Simulation summary

KBaVO4 in Pnma; DFT-r2SCAN; bandgap pressure coefficient αP: 10.2 meV/GPa; calculated band gap volume deformation potential: -0.53 eV; calculated volume deformation potential of the minimum direct band gap: -0.71 eV; bulk modulus (K): 52.2 GPa
Ga₂AgSe₄ in #82; r2SCAN+rVV10; calculated electronic band gap: 0.00 eV